Simulation summary

Compound  Case  Method  Remark  Activation barrier relative to the adsorbed state [eV]  E$_{TS}$ − E(separated reactants) [eV]
O-Ru(cymene)(chd·H)*-decorated amorphous HfO$_2$ (6.7 OH per nm²), made by O-H* + Ru(cymene)(chd) → O-Ru(cymene)(chd·H)*  reaction Ru(cymene)(chd·H)* + H2 → Ru(chd·H)(H2)* + cymene (with the co-reactant's H-H bond parted), 1.19 nm² cell  HSE06-D3(BJ)//r2SCAN+rVV10  not checked against measurements; a lower path may exist; a structure isn't fully relaxed; crowded by its periodic images; one patch of a glass that a learned potential made; the saddle may be that of another motion  1.29  1.14